Si: the Si(001) surface with 1 B and 4 Cl added, structure 3de7f1 was studied in PBEsol, where its ΔE vs. initial structure equals -0.03 eV.